At the HISS level, the H-decorated V_N near the interface between Si₃N₄ and the polar GaN surfaces (6.0 Å from the Si₃N₄/N-face GaN(0001̄) interface (interface 2), on the GaN side) (remark: one site in one model; the passivant doesn't stay bonded at the defect; the same calculation in HSE06 missed its lab check) shows an E(+2/0) − EV, with EV of GaN of 2.65 eV. At the HISS level, an N vacancy near the interface of SiO2 on GaN(1-100) (0.5 Å into the GaN from interface 1) (remark: one site in one model; one charge is only metastable; the same calculation in HSE06 missed its lab check) shows an E(-1/-2) − EV, with EV of GaN of 4.65 eV and an E(-2/-3) − EV, with EV of GaN of 5.30 eV. At the HSE06 level, C on Ga's site with added H near the interface of Al2O3 on GaN(0001) (3.3 Å from the Al₂O₃/Ga-face GaN(0001) interface (interface 1), on the GaN side) (remark: one site in one model; the passivant doesn't stay bonded at the defect; this method missed its lab check) shows an E(+2/0) − EV, with EV of GaN of 2.20 eV.